Computed values

lithium copper gallium selenide (LiCuGa2Se4) (I-4), -0.75% uniaxial strain parallel to [110] by r²SCAN (remark: without LO-TO splitting) -> highest optical phonon frequency at Γ 371 cm⁻¹